Computed values

rutile GeO2 (P42/mnm) with Sn/(Sn+Ge) = 4.17% (1.5×10²¹ cm⁻³), periodic array of neutral dopants, at the undoped r2SCAN lattice, site symmetry mmm
functional: DFT (r2SCAN)
remark: not checked against measurements
average bond length around Sn: 2.005 Å
length of the shortest bond to tin: 2.003 Å
largest distance from Sn to a nearest neighbor: 2.009 Å
Sn displacement from the substitutional site: 0.00 Å
mean NN distance dNN of the replaced atom (undoped host): 1.888 Å

TaF5* on Al-terminated Al3Ta(110) precovered by C2H5* at 5.0 nm⁻², in-plane cell area 1.4 nm²
functional: rev-vdW-DF2
remark: a rough estimate, and no saddle; the path's top lies elsewhere
energy required to push the molecule through the adsorbed layer, relative to the gas: 0.74 eV

O_i point defect near the interface of a-Al2O3 on a-In3GaZn2O8, 7.3 Å into the amorphous In3GaZn2O8 layer from interface #2, charge-+2 geometry bonded to 1 In + 1 O + 1 Zn, charge--2 geometry bonded to 2 In + 2 Zn
functional: TASK
remark: one site in one model; the glass itself may hold the carrier; the same calculation in HSE06 missed its lab check
(0/-2) charge transition level above the VBM of amorphous In3GaZn2O8: 0.64 eV

clean MgO(100), ordered monolayer of the amine C12H27N (R-NH2 → RNH2*, R = dodecyl), 3.25 molecules/nm², 2 per cell
functional: optB88-vdW on rev-vdW-DF2 geometries
remark: not checked against measurements
monolayer formation energy per molecule from the uncoated substrate and the vapor (negative values favorable): -2.00 eV

a-In-Zn-O (cation ratio In:Zn = 1:5), O atom (bonded to 4 Zn at 1.93 to 2.05 Å), pristine structure from quench run 6
functional: DFT (r2SCAN)
remark: such values missed their lab check; a learned potential made the glass
¹⁷O NMR quadrupolar coupling parameter C_Q: 2.48 MHz
electric-field-gradient (EFG) asymmetry η: 0.16

TiN(001)/a-ZrO2/TiN(001) MIM structure with 5.2 added oxygen atoms per nm², Zr atom (bonded to 5 O at 2.08 to 2.18 Å, 1 F at 2.24 Å and 1 N at 2.73 Å; bonded to the added F; 2.7 Å into the amorphous ZrO2 from the electrode's outer plane) at F on O's site (1.9 Å into the amorphous ZrO2 from the electrode's outer plane) in a stack
functional: PBEsol ΔSCF on r2SCAN geometries
remark: atoms' shifts narrowly missed their lab check; one small model of the interface; a final state screened by an electron from the metal, up to 1 eV under the poorly screened one; the oxide's binding energies are probably too high
Zr 3d binding-energy shift from gaseous ZrF4 (Fermi-level reference for the solid, vacuum-level reference for the gas): -8.80 eV

gaseous Se(SiMe3)Cl, name: chloro(trimethylsilyl)selenium
functional: G0W0@ωB97X-D3(BJ)//ωB97X-D3(BJ)
remark: not checked against measurements
ionisation energy of occupied level 11, counted from the highest, degenerate levels grouped: 20.9 eV
ionisation energy of occupied level 12, counted from the highest, degenerate levels grouped: 22.4 eV
ionisation energy of occupied level 13, counted from the highest, degenerate levels grouped: 23.4 eV
ionisation energy of occupied level 14, counted from the highest, degenerate levels grouped: 25.6 eV

a-Ga-Zn-O (cation ratio Ga:Zn = 2:1), O atom (of a hydroxyl; neighbours Zn at 1.91 Å (which has 4 O), Ga at 2.03 Å (5 O); H at 0.974 Å; 0.97 Å from the defect) at interstitial H (charge +1; as a hydroxyl; nearest metals Zn at 2.4 Å, Zn at 2.5 Å, Ga at 2.6 Å, Zn at 2.7 Å and Ga at 3.0 Å)
functional: HSE06 on r2SCAN geometries
remark: such values missed their lab check; a learned potential made the glass; includes a lasting rearrangement of the glass; the sign means little, as η is near 1
¹⁷O NMR quadrupolar coupling parameter C_Q: 6.13 MHz
electric-field-gradient (EFG) asymmetry η: 0.78

a-In-Zn-O (cation ratio In:Zn = 1:1), O atom (bonded to 2 In and 2 Zn at 1.99 to 2.20 Å), pristine structure from quench run 5
functional: HSE06 on r2SCAN geometries
remark: such values missed their lab check; a learned potential made the glass
¹⁷O NMR quadrupolar coupling parameter C_Q: -3.58 MHz

tetragonal SrTiO3 in I4/mcm, Ag on Ti's site, charge -1, spin 1, about C1 symmetry, nucleus: Ti with 6 O at 1.88 to 2.05 Å, 3.93 Å from the atom with the most spin, mean of 2 alike
functional: DD-PBE0 on HSE06 geometries
remark: hardly checked against measurements for such a metal; some of the distortion may be the host's own
isotropic HFCC of titanium-47: -4.70 MHz
⁴⁷Ti anisotropic hyperfine coupling b (A∥ = a + 2b): -1.11 MHz

trigermanium tetranitride in P63/m, β-Si3N4 type, pure shear stress on the (0001) plane in the [-12-10] direction
functional: HSE06 on r2SCAN geometries
remark: on a coarse k-mesh that may miss the band edges
bandgap at the r2SCAN peak stress: 2.76 eV

baddeleyite-type hafnium(IV) oxide, nearest-neighbor Mg_Hf–Nb_Hf pair, ground-state structure at each charge state q
functional: DFT (r2SCAN)
remark: the pair may not be bound; the supercell may bias an open shell's anisotropy; not checked against measurements
dE_f/dε_∥ ((001) biaxial strain, tension positive, charge state -3, EF = E_VBM): -106 meV/%
rate of change of formation energy with axial tensile strain, stress applied along [100] only, charge -3, electron chemical potential at the valence band maximum: -149 meV/%

oxygen vacancy with incorporated sulfur near the interface between amorphous HfO2 and the amorphous Al2O3 beneath it, 0.1 Å deep in a-Al2O3, measured from interface 1
functional: hybrid DFT (HSE06)
remark: one site in one model; the passivant doesn't stay bonded at the defect; its depth differs with its charge
total spin moment in charge state +5: 1 μB
minimum bond length at the S atom (S–O bond), charge state +5: 1.503 Å
IAO charge of the S atom, charge state +5: 1.28 e
Hirshfeld spin population of the most spin-polarized atom, S, charge state +5: 0.55 μB

hafnium zirconate in Pc, nearest-neighbor Ga_Hf–V_O pair, O site, 2 Hf + 1 Zr neighbours at a mean 2.11 Å, net moment 0 μB at charge +1 and 1 μB at charge 0, metastable form at charge +1
functional: HISS
remark: one charge is never the lowest (negative U)
total mass-weighted distortion ΔQ (+1/0): 3.98 amu^½ Å
peak atomic displacement for the +1/0 charge-state pair: 0.32 Å

O dangling bond (backed by one Si) with added H near the interface of amorphous SiO2 on monolayer MoS2, 1.5 Å deep in a-SiO2, measured from interface 1
functional: HSE06+D3(BJ)
remark: one site in one model; a lower structure may be missing; this method missed its lab check
passivation energy with atoms taken from or released to H2 molecules, EF at mid-gap of 1L MoS2 (negative exothermic): -2.15 eV

Mg3CdTe4 in P-43m, Si_Cd, ordered alloy
functional: DD-RSH-CAM
maximum stable charge state: 2 e
minimum stable charge state: -1 e